Computed values

When Ga3AsP2 [Cmc2_1, orthorhombic] is calculated with GGA-PBEsol, the heat of formation is -0.36 eV per atom.

When TaB2 [Cmmm] is calculated with GGA-PBE, the density of states N(E) averaged over approximately E_F ± 0.4 eV is 0.331 states/eV per atom, the isotropically averaged Drude plasma energy is 8.992 eV and the directionally averaged resistivity–mean free path product is 5.923 10⁻¹⁶ Ω m².